formula & symmetry & system & method & result \\
\hline
K6CdCl8 & Fm-3m & - & DFT-PBEsol & m$_e$* 0.60 m₀ \\
orthorhombic VTiO$_4$ & Cmmm, #65 & (010) biaxial strain, ε$_∥$ = +1%, ε$_⊥$ = 0 & DFT-PBEsol & mean distance to the closest neighbouring atom 1.929 Å; distance from titanium to the closest atom in its first coordination shell 1.943 Å; longest center-to-vertex distance in the Ti coordination polyhedron 2.001 Å \\